LuNbSe4 (space group C2/c), -0.5% biaxial strain in the (001) plane
functional: PBEsol
density of states N(E) averaged over approximately E_F ± 0.4 eV: 0.199 states/eV per atom
total energy per atom referenced to zero strain: 0.401 meV atom⁻¹
average in-plane stress (tensile positive): -0.481 GPa

Sc6Co3AsP2 (space group C2)
functional: PBEsol
density of states N(E) averaged over approximately E_F ± 0.4 eV: 0.718 states/eV per atom

PdAg6Au2In3 (space group P3m1), on the lattice of PdNi6Au2In3
functional: TASK
density of states N(E) averaged over approximately E_F ± 0.4 eV: 0.221 states/eV per atom

V2Co4PtGeSi4 (space group I4mm), at 5 GPa
functional: SOGGA
density of states N(E) averaged over approximately E_F ± 0.4 eV: 0.692 states/eV per atom
spin polarisation in the vicinity of the Fermi level: 7.82 %
largest local magnetic moment (spin contribution): 0.415 μ_B

spinel MgTi2O4, -1.2% biaxial strain in the (111) plane
functional: SOGGA
density of states N(E) averaged over approximately E_F ± 0.4 eV: 0.557 states/eV per atom
total energy per atom referenced to zero strain: 2.762 meV atom⁻¹
average in-plane stress (tensile positive): -3.290 GPa

Ca2ZrBiO6 (space group P2_1/c), on the lattice of Sr2ZrBiO6
functional: r2SCAN
density of states N(E) averaged over approximately E_F ± 0.4 eV: 0.220 states/eV per atom

Y4SiGeTe2 (space group Cmmm)
functional: PBEsol
density of states N(E) averaged over approximately E_F ± 0.4 eV: 0.309 states/eV per atom
total-energy difference E − E(ordered P2/m): 77.96 meV atom⁻¹

Cu4Cd3PbBi4 (space group P-43m)
functional: HSE06
density of states N(E) averaged over approximately E_F ± 0.4 eV: 0.266 states/eV per atom

Ti2Nb2WRu3 (space group P4/mmm)
functional: LDA
density of states N(E) averaged over approximately E_F ± 0.4 eV: 0.877 states/eV per atom

W3GaC2 (space group P6_3/mmc)
functional: TASK
density of states N(E) averaged over approximately E_F ± 0.4 eV: 0.563 states/eV per atom

PtNb2S6 (space group P-1), C2/m order
functional: rev-vdW-DF2
density of states N(E) averaged over approximately E_F ± 0.4 eV: 0.451 states/eV per atom

Ti2As (space group Pnma)
functional: MS0
density of states N(E) averaged over approximately E_F ± 0.4 eV: 0.749 states/eV per atom

MoAu4 (space group C2/m), +2% biaxial strain in the (010) plane, other dimensions held
functional: rMS-RPBEl
density of states N(E) averaged over approximately E_F ± 0.4 eV: 0.648 states/eV per atom
largest local magnetic moment (spin contribution): 1.946 μ_B

CrAu3 (space group P6_3/mmc), spins 90° spiral
functional: optB86b-vdW
density of states N(E) averaged over approximately E_F ± 0.4 eV: 0.467 states/eV per atom
largest local magnetic moment (spin contribution): 3.702 μ_B
magnetic energy difference ΔE vs. the FM-start calculation: -76.52 meV per Cr atom

Au4In3Sn3Sb2 (space group R3m), +1% biaxial strain in the (0001) plane
functional: r2SCAN
density of states N(E) averaged over approximately E_F ± 0.4 eV: 0.411 states/eV per atom
total energy per atom referenced to zero strain: 0.638 meV atom⁻¹
average in-plane stress (tensile positive): 0.302 GPa

Hf3PtS4Te4 (space group P2/m), +3% biaxial strain in the (100) plane, other dimensions held
functional: rev-vdW-DF2
density of states N(E) averaged over approximately E_F ± 0.4 eV: 0.298 states/eV per atom
total energy per atom referenced to zero strain: 15.02 meV atom⁻¹
average in-plane stress (tensile positive): 3.000 GPa

Ca2FeRu3Si2P2 (space group C2)
functional: mBEEF
density of states N(E) averaged over approximately E_F ± 0.4 eV: 0.488 states/eV per atom

YRu12B6 (space group R-3m)
functional: optB88-vdW
density of states N(E) averaged over approximately E_F ± 0.4 eV: 0.721 states/eV per atom

HfCoSi (space group Pnma), +1.2% biaxial strain in the (001) plane
functional: BLYP
density of states N(E) averaged over approximately E_F ± 0.4 eV: 0.686 states/eV per atom

Zr5GaCd2 (space group I4/mcm)
functional: r2SCAN
density of states N(E) averaged over approximately E_F ± 0.4 eV: 1.146 states/eV per atom

MoCo2Al (space group Fm-3m), spins up-up-down-down
functional: MS0
density of states N(E) averaged over approximately E_F ± 0.4 eV: 0.559 states/eV per atom
largest local magnetic moment (spin contribution): 1.422 μ_B
ΔE with respect to the parallel-spin start: 86.33 meV per Co atom

NbWAl6 (space group Cmmm)
functional: PBEsol
density of states N(E) averaged over approximately E_F ± 0.4 eV: 0.356 states/eV per atom

Mo4NiGaS8 (space group F-43m), on the lattice of Cr4NiGaS8
functional: optB86b-vdW
density of states N(E) averaged over approximately E_F ± 0.4 eV: 0.456 states/eV per atom

TiCr2VC2 (space group P63/mmc)
functional: r2SCAN
remark: doubtful
density of states N(E) averaged over approximately E_F ± 0.4 eV: 0.608 states/eV per atom
spin polarisation in the vicinity of the Fermi level: -9.81 %
largest local magnetic moment (spin contribution): 1.696 μ_B